* boron monoselenide, silicon on the boron site in a sheet, sublattice concentration 1/32: HISS (remark: doubtful) work function 2.48 eV
* Fe2Al (I41/amd), (110) surface, 3.8 Å film: HISS (remark: doubtful) work function 4.04 eV
* Rh3Cr, (100) slab, thickness ≈ 8 Å: LDA work function 4.98 eV
* Mg3Y3PtSi2 (P-62m), (10-10) surface, 12.4 Å film: HISS+SOC work function 2.88 eV
* Nb6Ta (I4/mmm, #139), (100) surface, slab thickness = 6.5 Å: PBEsol (remark: doubtful: the cells may differ in a second way, such as a distortion that only some of them made, so their differences needn't come from the stated change) work function 3.78 eV
* TiSc2As3 (I4/mmm, #139), (110) surface, slab thickness = 8.0 Å: PBEsol work function 3.99 eV
* V2CuGa (P21/m), (010) surface, 4.7 Å film: HSE06 work function 3.91 eV
* MoVTa (P4/nmm, #129), (100) surface, slab thickness = 4.7 Å: r2SCAN+SOC work function 3.70 eV
* Zn2AgBa (R-3m, #166), (11-20) surface, slab thickness = 4.5 Å: HSE06 work function 2.85 eV
* orthorhombic perovskite VCaO3, (100) surface, slab thickness = 10.6 Å: r2SCAN work function 4.07 eV
* Al2AgAu2La (P-3m1, #164), (11-20) surface, slab thickness = 11.0 Å: r2SCAN work function 4.01 eV
* ZrSc2Mg2, (001) slab, ≈11-Å-thick layer with the outermost Mg substituted by Li, indices in the ordered crystal's lattice basis: PBEsol work function 2.87 eV